DFT results

Within r2SCAN, Mn6CoOs [Cmmm] is found to have a net magnetization of 1.10 μB/atom.

Within r2SCAN+rVV10, SrBiSe2F [P21/m] is found to have a net magnetization of 0.00 μB/atom.

Y3SnN [Pm-3m] was studied in r2SCAN, where its net magnetization equals 0.00 μB/atom.

Cd2ScSbO6 [P21/c] was studied in r2SCAN, where its net magnetization equals 0.00 μB/atom.

Within PBE0, Sr3Al2O6 [I4/mmm] is found to have a net magnetization of 0.00 μB/atom.

imiterite (Ag2HgS2) [P21/c] was studied in rev-vdW-DF2, where its net magnetization equals 0.00 μB/atom.

Within r2SCAN, MgPo [F-43m] is found to have a net magnetization of 0.00 μB/atom.

MgAg3Sn [Cmcm] was studied in r2SCAN, where its net magnetization equals 0.00 μB/atom.

Within r2SCAN, Sc3Ge [Pm-3m] is found to have a net magnetization of 0.66 μB/atom.

Within r2SCAN, sulvanite-type Cu3TaS4 is found to have a net magnetization of 0.00 μB/atom.

KPrTe2 [R-3m] was studied in r2SCAN (remark: 4f moments left out), where its net magnetization equals 0.00 μB/atom.

Gd2Ge2O7 [P1] was studied in r2SCAN (remark: the magnetic order is undecided), where its net magnetization equals 0.00 μB/atom.